| compound | space group | system | theory | remark | result |
|---|---|---|---|---|---|
| Ni8Cu | I4/mmm | (110) surface, 15.6 Å film | r²SCAN | - | net magnetization 0.64 μB/atom |
| HgCrF6 | R-3 | - | HSE | - | calculated E$_{LUMO}$ − E$_{HOMO}$ 2.954 eV; maximum local spin moment 1.743 μ_B |
| YAgSnTe$_{3}$ | P2$_{1}$/m, monoclinic | (001) facet, 9.4 Å slab | HISS+SOC | - | calculated E$_{g}$ 1.62 eV |
| ScHfIrCo | F$\bar{4}$3m, cubic | - | TASK | - | density of states within about 0.4 eV of the Fermi energy 0.280 states/eV per atom; spin polarization around the Fermi energy 64.96 %; maximum local spin moment 1.509 μ_B |
| YHf$_{2}$Zr$_{3}$N$_{6}$ | P$\bar{1}$, triclinic | - | DFT-LDA | - | density of states within about 0.4 eV of the Fermi energy 0.299 states/eV per atom |
| La$_{2}$Pd$_{6}$In | P$\bar{3}$m1, trigonal | (10$\bar{1}$1) facet, 7.7 Å slab | GGA-PBEsol | - | work function φ 2.98 eV |
| BaCoRhGe2 | I-4m2 | - | PET-OMat-S (machine-learned potential) | - | lowest zone-centre optic mode frequency (negative when imaginary) 89.12 cm^-1 |
| MoB-type WB | - | (100) facet, 7.8 Å slab | HSE | doubtful: it includes the strain energy of another functional's geometry | surface energy γ 4.03 J m⁻² |
| BaBiO$_{3}$ | R3, rhombohedral | Se$_\text{Bi}$ (site 2 of 2), site fraction 1/8 | r2SCAN+D3(BJ)-ATM | - | cell spin magnetic moment 1 μ_B; maximum local spin moment 0.134 μ_B |
| Ba4AgGe | C2/c | (001) surface, 12.3 Å film | rev-vdW-DF2 | doubtful: it includes the strain energy of another functional's geometry | surface energy γ 0.49 J m⁻² |
| ZrRhAs | P31m | neutral Rh-on-Zr antisite, 27-atom cell, from the pure elements | GGA-PBEsol | - | formation energy 2.60 eV |
| TiMo8 | I4/mmm | neutral Ti-on-Mo antisite (next to 6 Mo and 2 Ti), 27-atom cell | GAM | - | density of states within about 0.4 eV of the Fermi energy 0.605 states/eV per atom |
| Mg5Au6Ga | Immm | (001) surface, 13.9 Å film | MACE-MPA-0 (machine-learned potential) | - | surface energy γ 0.74 J m⁻² |
| Mg$_{6}$Bi$_{2}$N | Fm$\bar{3}$m, cubic | (111) facet, 10.4 Å slab | HSE | doubtful: it includes the strain energy of another functional's geometry | surface energy γ 0.49 J m⁻² |
| Ba$_{4}$Ag$_{4}$ZnCoO$_{4}$Se$_{4}$ | Cmmm, orthorhombic | - | GGA-PBEsol | - | V/N 19.1 Å^3/atom |
| Ti$_{2}$FePt$_{2}$CuAl$_{2}$ | P$\bar{4}$m2, tetragonal | Ag$_\text{Cu}$, site fraction 1/4 | r2SCAN+rVV10 | doubtful: it includes the strain energy of another functional's geometry | substitutional energy 0.65 eV |
| HfTiCu | I4mm, tetragonal | (110) facet, 4.3 Å slab | r2SCAN+D3(BJ)+SOC | - | work function φ 4.03 eV |
| Li$_{2}$BaSiTe$_{4}$ | I$\bar{4}$2m, tetragonal | Se$_\text{Te}$, site fraction 1/16 | SCAN0 | - | calculated widest gap in the density of states around E$_{F}$ 2.334 eV; calculated E$_{LUMO}$ − E$_{HOMO}$ 2.334 eV |
| CaPtGe | P21/c | (001) surface, 10.5 Å film | HISS | doubtful: it includes the strain energy of another functional's geometry | surface energy γ 1.41 J m⁻² |
| W2Ir3Co3 | P-6m2 | Rh substituting for Ir, 16.7% Rh | GGA-PBEsol | - | lattice parameter a 5.339 Å; unit-cell parameter c 4.181 Å; average nearest-neighbor distance at the 12-coordinate dopant site 2.636 Å; relative change in volume per atom -0.369 % |
| Ca2MgPt2 | - | (100) film, about 9 Å thick | HISS | - | calculated E$_{g}$ 0.00 eV |
| La4RhIn | C2/c | (001) surface, 8.4 Å film | GGA-PBEsol | - | work function φ 2.83 eV |
| InSbCl$_{6}$ | P312, trigonal | neutral Sb$_\text{i}$, pure-element reservoirs, 24-atom supercell | MACE-MPA-0+D3(BJ) (machine-learned potential) | - | formation energy 1.22 eV |
| CoCuSn6 | R-3 | (10-10) surface, 5.3 Å film | HSE | - | calculated E$_{g}$ 0.00 eV |
| A15 Ti$_{3}$Pd | - | Au$_\text{Pd}$, site fraction 1/8 | r²SCAN | - | lattice parameter a 5.047 Å; average nearest-neighbor distance at the 12-coordinate dopant site 2.836 Å; relative change in volume per atom 0.338 % |
| CdZn$_{2}$S$_{2}$Te | P3m1, trigonal | (11$\bar{2}$0) facet, 10.2 Å slab | r2SCAN+D3(BJ) | - | surface energy γ 0.45 J m⁻² |
| SrZnGa$_{2}$Sn | Imm2, orthorhombic | (100) facet, 6.7 Å slab | r2SCAN+SOC | - | work function φ 4.03 eV |
| Ba2Au4AgSi3 | P-4m2 | neutral Ba vacancy, 30-atom cell | r2SCAN+SOC | - | density of states within about 0.4 eV of the Fermi energy 0.412 states/eV per atom |
| Mg$_{2}$Rh$_{3}$Ge$_{2}$ | R$\bar{3}$m, rhombohedral | neutral Mg$_\text{Ge}$, 28-atom simulation cell | HSE | - | density of states within about 0.4 eV of the Fermi energy 0.344 states/eV per atom |
| MgIr$_{4}$Zn$_{2}$Ga | P4/mmm, tetragonal | Si$_\text{Ga}$, site fraction 1/4 | GAM | doubtful: it includes the strain energy of another functional's geometry | substitutional energy -1.54 eV |
| IrNiCuAlGa2 | I4mm | - | GGA-PBEsol | - | E$_{f}$ -0.39 eV/atom |
| WNiIrCo | Ama2, orthorhombic | - | r²SCAN | doubtful | E$_{f}$ -0.11 eV/atom |